Simulation summary

crystal, symmetry, theory, remark, effective mass of electrons [m_e]
ordered Ge₁.₅Sn₁.₅N₄, R3, DFT (PBEsol), -, 0.13
aluminium selenide, R3, PBE+D4, -, 0.18
TaNb2PO10, Pm, optB86b-vdW, doubtful, 1.36
cubic cesium lead tribromide, Pm3̄m, DFT (PBE), -, 0.23